Computed values

niobium gallium carbide MAX phase [No. 194], point defect Ge_{C}, sublattice concentration 1/8 by HSE06 -> substitution energy E_sub 4.39 eV
trigonal lutetium trihydride, point defect Zr_{Lu}, sublattice concentration 1/6 by BEEF-vdW -> substitution energy E_sub 1.10 eV